DFT results

Formula; Space group; System; Functional; Result
Hg4GeSTe4; I4mm; -; PBEsol; volume per atom 26.8 Å³/atom
BeTl₂GeTe₄; I4̄2m, tetragonal; I4̄2m ordering, 33% unlike pairs; HSE06; density of states within about 0.4 eV of the Fermi energy 0.189 states/eV per atom
Ir₈Si; I4/mmm, tetragonal; -; PBEsol; "density of states within about 0.2 eV of the Fermi energy 1.114 states/eV per atom; Voigt–Reuss–Hill shear modulus 132.7 GPa; VRH Young's modulus 354.0 GPa; elastic tensor component C11 592.0 GPa; elastic tensor component C12 224.3 GPa; elastic tensor component C13 259.0 GPa"
SnGe₃Si₁₀; R3m, rhombohedral; -; OFR2; density of states within about 0.4 eV of the Fermi energy 0.086 states/eV per atom
Cs₃KRb₂O₆; Imm2, orthorhombic; -; HSE06; volume per atom 24.4 Å³/atom
V₂NbCu₃; P4/mmm, tetragonal; -; HSE06; B0 169 GPa
HfZrTa₂NbC₅; Imm2, orthorhombic; (001) biaxial strain, ε = +1.5%; PET-OMAD-S (machine-learned potential); "elastic strain energy 8.092 meV atom⁻¹; average in-plane stress (σxx + σyy)/2 (tensile > 0) 7.445 GPa"
Rb₂Na₂Pb₄SbAs₃; Cm, monoclinic; (001) biaxial strain, ε = -1%; HSE06; "theoretical direct gap Eg,dir 0.955 eV; mh* (harmonic average over directions) 0.379 m_e; elastic strain energy 0.944 meV atom⁻¹; average in-plane stress (σxx + σyy)/2 (tensile > 0) -0.464 GPa"